| Compound | Method | Result |
|---|---|---|
| cubic NiSi₂(111)/rhombohedral B(101̄1) interface | r2SCAN+rVV10 | minimum interfacial distance 1.96 Å |
| tetragonal ZrSiS(001)/orthorhombic Zn₂SnO₄(100) [spinel (110)] interface | r2SCAN+rVV10 | minimum interfacial distance 2.17 Å; interface dipole (ID) -0.539 eV |
| cubic Ca(100)/tetragonal Cu₂HgGeS₄(001) interface | r2SCAN+rVV10 | minimum interfacial distance 2.71 Å; interface dipole (ID) -1.59 eV |
| monoclinic MoTe₂(001)/cubic LiCl(100) interface | r2SCAN+rVV10 | minimum interfacial distance 3.62 Å; interface dipole (ID) 0.0497 eV |
| Pm-3m RuAl(100) on F-43m GaN(110), fit 2 | r2SCAN+rVV10 | minimum interfacial distance 1.93 Å; interface dipole (ID) -0.133 eV |
| hexagonal MoC(101̄0)/cubic In₂O₃(110) interface | r2SCAN+rVV10 | minimum interfacial distance 1.34 Å; interface dipole (ID) 1.18 eV |
| P-3m1 HfTe2(0001) on Fm-3m Li2Te(111) | r2SCAN+rVV10 | minimum interfacial distance 3.16 Å; interface dipole (ID) 0.336 eV |
| I4/mmm Hf3Te2(001) on P4/nmm LaOCl(001) | r2SCAN+rVV10 | minimum interfacial distance 3.43 Å; interface dipole (ID) 0.00256 eV |
| cubic YPt₂(111)/cubic BeS(110) interface, coincidence cell 2 | r2SCAN+rVV10 | minimum interfacial distance 2.25 Å; interface dipole (ID) -0.815 eV |
| TiSi₂(010) (Cmcm)/rhombohedral ScBO₃(101̄4) interface | r2SCAN+rVV10 | minimum interfacial distance 2.00 Å; interface dipole (ID) 0.842 eV |
| orthorhombic Ga(111)/triclinic In₄Sn₃O₁₂(100) interface | r2SCAN+rVV10 | minimum interfacial distance 1.90 Å; interface dipole (ID) -0.283 eV |
| I41/amd TiO2(112) on Cmc21 Bi2SiO5(100) | r2SCAN+rVV10 | minimum interfacial distance 2.02 Å |
| R-3m Ti5Al2C3(0001) on Fm-3m PbS(111) | r2SCAN+rVV10 | minimum interfacial distance 2.43 Å; interface dipole (ID) 1.43 eV |
| cubic Au(111)/hexagonal PbI₂(0001) interface | r2SCAN+rVV10 | minimum interfacial distance 3.13 Å; interface dipole (ID) 0.849 eV |
| P63/mmc Co(10-10) on P42/mnm MoO2(100) | r2SCAN+rVV10 | minimum interfacial distance 1.92 Å; CPD -1.45 eV |
| hexagonal V₂AlC(0001)/hexagonal Si₃N₄(0001) interface | r2SCAN+rVV10 | minimum interfacial distance 2.08 Å; interface dipole (ID) 0.273 eV |
| P-31c Ti3O(0001) on F-43m AlSb(111)A, fit 2 | r2SCAN+rVV10 | minimum interfacial distance 2.67 Å; interface dipole (ID) 1.10 eV |
| Pm-3m LuMg(110) on C2/m SrBi2O4(100) | r2SCAN+rVV10 | minimum interfacial distance 2.02 Å; interface dipole (ID) 1.48 eV |
| P42/mnm IrO2(101) on P42/mnm ZnSb2O6(101), fit 2 | r2SCAN+rVV10 | minimum interfacial distance 1.89 Å; interface dipole (ID) -0.871 eV |
| cubic BaNbO₃(111)/rhombohedral CaSnF₆(011̄2) interface | r2SCAN+rVV10 | minimum interfacial distance 2.07 Å; interface dipole (ID) -0.151 eV |
| Fm-3m Ir(100) on P4/nmm LaSF(001) | r2SCAN+rVV10 | minimum interfacial distance 2.31 Å; interface dipole (ID) 1.08 eV |
| cubic Ag(100)/orthorhombic SrZrO₃(010) interface | r2SCAN+rVV10 | minimum interfacial distance 2.35 Å; interface dipole (ID) 1.04 eV |
| rhombohedral Ti₈C₅(011̄2)/cubic NaBr(100) interface | r2SCAN+rVV10 | minimum interfacial distance 2.67 Å; interface dipole (ID) 1.65 eV |
| Fm-3m MgO(100) on Pn-3m SiC2N4(100) | r2SCAN+rVV10 | minimum interfacial distance 1.67 Å |
| cubic K(100)/orthorhombic Bi₂GeO₅(100) interface | r2SCAN+rVV10 | minimum interfacial distance 2.49 Å; interface dipole (ID) -2.99 eV |
| monoclinic Ni₃Sn₄(001)/cubic MgO(100) interface, coincidence cell 2 | r2SCAN+rVV10 | minimum interfacial distance 2.21 Å; interface dipole (ID) 1.14 eV |
| cubic Cu(111)/monoclinic NdPO₄(010) interface, coincidence cell 2 | r2SCAN+rVV10 | minimum interfacial distance 2.09 Å; interface dipole (ID) 0.650 eV |
| hexagonal Zr(0001)/hexagonal AlN(112̄0) interface, coincidence cell 2 | r2SCAN+rVV10 | minimum interfacial distance 2.36 Å; interface dipole (ID) 0.958 eV |
| orthorhombic BiGaO₃(100)/SiO₂(001) (P4₁2₁2) interface | r2SCAN+rVV10 | minimum interfacial distance 1.62 Å |
| cubic TbHg(110)/cubic AlP(110) interface | r2SCAN+rVV10 | minimum interfacial distance 2.88 Å; interface dipole (ID) -0.940 eV |
| cubic TiN(100)/monoclinic Y₂GeO₅(101̄) interface | r2SCAN+rVV10 | minimum interfacial distance 2.10 Å; interface dipole (ID) -0.441 eV |
| P21/m MoTe2(001) on P63mc CdS(10-10) | r2SCAN+rVV10 | minimum interfacial distance 3.43 Å; interface dipole (ID) -0.492 eV |